First-principles data

formula; symmetry; case; method; remark; result
alpha-alumina; R-3c, #167; substitutional carbon impurity at the aluminum site complexed with a substitutional zinc impurity at the aluminum site, charge +1, spin 1/2, about C1 symmetry, nucleus: O with 3 Al at 1.77 to 1.87 Å, 2.58 Å from the atom with the most spin; DD-PBE0 on HSE06 geometries; -; "¹⁷O isotropic hyperfine coupling constant -9.76 MHz; uniaxial hyperfine constant b of the oxygen-17 nucleus (A∥ = a + 2b) -5.93 MHz; quadrupolar coupling constant χ of oxygen-17 3.87 MHz; local spin population from Voronoi analysis 0.031 electrons"
alpha-quartz germanium dioxide; P3121, #152; substitutional magnesium impurity at the germanium site, charge +1, spin 3/2, about C2 symmetry, nucleus: O with 1 Ge at 1.75 Å and 1 Mg at 1.90 Å, 3.06 Å from the atom with the most spin, mean of 2 alike; r²SCAN on HSE06 geometries; "a lower, rearranged state exists; the ground state is unsure; in a test radical the isotropic part was over 25% off the all-electron value"; "¹⁷O isotropic hyperfine coupling constant -17.4 MHz; uniaxial hyperfine constant b of the oxygen-17 nucleus (A∥ = a + 2b) -23.7 MHz"
alpha-quartz SiO2; P3221; Hf on Si's site next to S on O's site, charge -1, spin 1/2, about C1 symmetry, nucleus: O with 2 Si at 1.60 to 1.64 Å, 3.46 Å from the atom with the most spin; PBEsol on HSE06 geometries; this charge is never the stable one; "¹⁷O isotropic hyperfine coupling constant -100 MHz; uniaxial hyperfine constant b of the oxygen-17 nucleus (A∥ = a + 2b) -3.60 MHz; quadrupolar coupling constant χ of oxygen-17 -4.96 MHz; local spin population from Voronoi analysis 0.067 electrons"
monoclinic ZrO2; P21/c; Al on Zr's site next to Si on Zr's site, charge 0, spin 1/2, about C1 symmetry, nucleus: O with 4 Zr at 2.14 to 2.36 Å, 2.51 Å from the atom with the most spin; r²SCAN on HSE06 geometries; "a lower, rearranged state exists; in a test radical the isotropic part was over 25% off the all-electron value"; "¹⁷O isotropic hyperfine coupling constant -15.1 MHz; uniaxial hyperfine constant b of the oxygen-17 nucleus (A∥ = a + 2b) -7.43 MHz"
baddeleyite-type hafnium oxide; -; substitutional calcium impurity at the hafnium site complexed with a substitutional tantalum impurity at the hafnium site, charge -2, spin 1/2, about C1 symmetry, nucleus: O with 1 Hf at 1.98 Å, 1 Ta at 1.99 Å and 1 Ca at 2.33 Å, 1.99 Å from the atom with the most spin; PBEsol on HSE06 geometries; -; "¹⁷O isotropic hyperfine coupling constant 5.29 MHz; uniaxial hyperfine constant b of the oxygen-17 nucleus (A∥ = a + 2b) -2.79 MHz; local spin population from Voronoi analysis 0.040 electrons"
HfZrO4; Pc; Ga on Hf's site next to La on Zr's site, polar orthorhombic phase, Hf and Zr in alternate (001) planes, charge -1, spin 1/2, about C1 symmetry, nucleus: O with 2 Zr at 2.05 to 2.16 Å and 1 Hf at 2.13 Å, 2.68 Å from the atom with the most spin; r²SCAN on HSE06 geometries; "this charge is never the stable one; in a test radical the isotropic part was over 25% off the all-electron value"; "¹⁷O isotropic hyperfine coupling constant -3.22 MHz; uniaxial hyperfine constant b of the oxygen-17 nucleus (A∥ = a + 2b) -3.73 MHz"
β-Ga2O3; C2/m; C on O's site, charge -1, spin 1/2, on the O site with 3 Ga at a mean 1.87 Å, about Cs symmetry, nucleus: O with 3 Ga at 1.84 to 1.95 Å, 2.77 Å from the atom with the most spin; PBEsol on HSE06 geometries; -; "¹⁷O isotropic hyperfine coupling constant -32.3 MHz; uniaxial hyperfine constant b of the oxygen-17 nucleus (A∥ = a + 2b) -7.88 MHz; quadrupolar coupling constant χ of oxygen-17 6.27 MHz; local spin population from Voronoi analysis 0.057 electrons"
cubic yttrium oxide; Ia-3, #206; substitutional zinc impurity at the yttrium site, charge 0, spin 1/2, on the Y site with 6 O at a mean 2.28 Å, about C1 symmetry, nucleus: O with 4 Y at 2.26 to 2.37 Å, 2.79 Å from the atom with the most spin; HSE06 hybrid DFT; a lower, rearranged state exists; "¹⁷O isotropic hyperfine coupling constant -13.2 MHz; uniaxial hyperfine constant b of the oxygen-17 nucleus (A∥ = a + 2b) -11.8 MHz; local spin population from Voronoi analysis 0.067 electrons; site-projected net spin of s character (PAW sphere) 0.002 electrons; p-orbital spin population in the atom's PAW sphere 0.062 electrons"